[r²SCAN+rVV10] LiInSnSe4 (space group I-4), (100) surface (remark: about 0.4 eV less on a face of like energy): electron affinity Eea calculated with a semilocal XC functional = 4.94 eV, ionisation potential from a semi-local functional = 6.72 eV
[r²SCAN+rVV10] rhombohedral PdHfF6 (space group R-3, rhombohedral), (01-12) surface plane: electron affinity Eea calculated with a semilocal XC functional = 5.86 eV, ionisation potential from a semi-local functional = 8.44 eV
[r²SCAN+rVV10] triclinic ordered Sb2Te0.75S2.25 (space group P-1, triclinic), (001) surface plane: electron affinity Eea calculated with a semilocal XC functional = 4.06 eV, ionisation potential from a semi-local functional = 5.10 eV
[r²SCAN+U+rVV10] pseudobrookite iron(III) titanate, (011) surface plane: electron affinity Eea calculated with a semilocal XC functional = 3.90 eV, ionisation potential from a semi-local functional = 6.49 eV